Simulation summary

Within LAK ΔSCF on r²SCAN geometries, a Zn atom (neighbours O at 1.92, 2.01 and 2.01 Å; H at 1.66 Å; nearest metal Zn at 2.57 Å; 1.66 Å from the defect) at interstitial H (charge -1; as H on metal; nearest metals Zn at 1.7 Å, Zn at 1.8 Å, Zn at 2.4 Å, Zn at 2.6 Å and Zn at 2.6 Å) in amorphous In-Ga-Zn oxide (In:Ga:Zn = 1:1:4) (remark: not checked against measurements; a learned potential made the glass; usually not the lowest form at this charge; without the cell's charged background, about 0.2 eV higher per unit of positive charge) is found to have a ΔEB(Zn 2p) with respect to the pristine-film Zn average of 0.16 eV.
Within HSE06 ΔSCF on r²SCAN geometries, a Zn atom (with a share of the trapped electrons; neighbours O at 2.00, 2.07 and 2.21 Å; nearest metal Zn at 2.49 Å; 4.1 Å from the defect) at interstitial H (charge -1; as a hydroxyl; nearest metals Ga at 2.4 Å, Zn at 2.5 Å, Zn at 2.5 Å, Zn at 2.9 Å and Ga at 3.1 Å) in amorphous InGaZnO4 of low density (5.53 g/cm³) (remark: not checked against measurements; a learned potential made the glass; it may ionize in a larger cell; metals trap two of the electrons, and in HSE06 such forms are almost never as stable as charge +1; includes a lasting rearrangement of the glass; without the cell's charged background, about 0.2 eV higher per unit of positive charge) is found to have a ΔEB(Zn 2p) with respect to the pristine-film Zn average of -0.17 eV.
A Zn atom (neighbours O at 1.94, 1.96, 1.98 and 2.02 Å; nearest metal Zn at 2.92 Å) in amorphous In-Zn mixed oxide with a molar In-to-Zn ratio of 1:3 (no defects, quench #2) was studied in HSE06 ΔSCF on r²SCAN geometries (remark: not checked against measurements; a learned potential made the glass), where its ΔEB(Zn 2p) with respect to the pristine-film Zn average equals 0.13 eV.
A Zn atom (neighbours O at 1.89, 2.00, 2.01 and 2.13 Å; nearest metal Zn at 2.99 Å; 3.56 Å from the defect) at interstitial H (charge +1; as a hydroxyl; nearest metals Ga at 2.3 Å, Zn at 2.5 Å, In at 2.5 Å, Ga at 2.6 Å and Zn at 2.9 Å) in amorphous oxide with a metal composition of In:Ga:Zn = 2:1:2 was studied in HSE06 ΔSCF on r²SCAN geometries (remark: not checked against measurements; a learned potential made the glass; without the cell's charged background, about 0.2 eV higher per unit of positive charge), where its ΔEB(Zn 2p) with respect to the pristine-film Zn average equals 0.22 eV.